DFT results

r2SCAN+D3(BJ) predicts that the (100) surface of BaZnTiSe4 (P4/nbm) (12.2 Å film) has an E_vac − E_CBM of 4.1 eV. MS-PBEl predicts that the Sn_In defect (site 1 of 3) in AuBiIn (P3m1, No. 156) (on 1 of 12 sublattice sites) has a density of electronic states g(E) within roughly 0.4 eV on either side of the Fermi level of 0.383 states/eV per atom. r2SCAN gives Ga2S3Se2 (Cm, No. 8) (remark: doubtful: the cell and its end members may not have kept one structure) a Ga2Se5–Ga2S5 mixing energy (I4/m endmembers as reference) of -55.65 meV atom⁻¹. PET-OMat-S (machine-learned potential) predicts that the neutral Au_Sc defect in AuPdSc2 (P4/mmm, No. 123) (32-atom supercell, elemental reference states) has an E_form of 0.4 eV. BEEF-vdW predicts that CaTi2O4 (Cmcm) has an E_f of -3.0 eV atom⁻¹. HSE06 gives a sheet of SnSbTe3 (P21/m) (2 layers) a density of electronic states g(E) within roughly 0.2 eV on either side of the Fermi level of 0.413 states/eV per atom. r2SCAN+D3(BJ) gives the Zn_Al defect in AlO3Sn (P-31m, No. 162) (on 1 of 6 sublattice sites) a total magnetic moment per cell of 1 μB and a largest local spin magnetic moment μ_spin of 0.161 μB. r2SCAN gives As substituting for Si (site 2 of 3) in Ge2Si3 (I-4m2) (1 in 18) a unit-cell parameter a of 3.908 Å, a length of lattice vector c of 27.67 Å, an average distance from the impurity site to the 4 nearest atoms of 2.440 Å and a change in average atomic volume of 0.096 %. PBEsol gives the Mo_Pd defect in BPd2 (Pnnm, No. 58) (on 1 of 16 sublattice sites) a substitution energy of 1.6 eV. r2SCAN predicts that MgO3Zn2 (P-3m1, No. 164) has an E_f of -2.0 eV atom⁻¹. PBEsol predicts that the neutral V_Cs defect in BrCdCl2Cs (P4/mmm, No. 123) (40-atom supercell, elemental reference states) has an E_form of 5.2 eV. PBEsol+D3(BJ) predicts that the Ge_Si defect (site 1 of 2) in CdMgP4Si2 (I-4, No. 82) (on 1 of 8 sublattice sites) (remark: doubtful: it includes the strain energy of another functional's geometry) has a substitution energy of 0.6 eV. PBEsol gives a neutral H interstitial in NaBaGaF6 (P312) (27-atom cell) (remark: doubtful: two programs disagree under PBEsol) a largest local spin magnetic moment μ_spin of 0.812 μB. r2SCAN+SOC predicts that Hf substituting for Zr in MgZrPd (P31m) (1 in 9) has a density of electronic states g(E) within roughly 0.4 eV on either side of the Fermi level of 0.785 states/eV per atom. HSE12s predicts that a (110) slab of BaGeMg (P213, No. 198) (d_slab = 5.1 Å) has an E_vac − E_CBM of 1.9 eV. r2SCAN+SOC predicts that the neutral V_Pt defect in Mo5NbPt2 (P-4m2, No. 115) (32-atom supercell, elemental reference states) (remark: doubtful: it includes the strain energy of another functional's geometry) has an E_form of 3.6 eV.